According to DFT-r2SCAN, trigonal LiGeSbSe3 in P3m1 has an ε∞ (r2SCAN) of 16.42.
At the DFT-r2SCAN level, orthorhombic LiAlSe2 in Pna21 shows an ε∞ (r2SCAN) of 4.55.
At the DFT-r2SCAN level, monoclinic LaCO in C2/m shows an ε∞ (r2SCAN) of 4.37.
According to DFT-r2SCAN, tetragonal Ag2BeSiS4 in I-4 has an ε∞ (r2SCAN) of 5.85.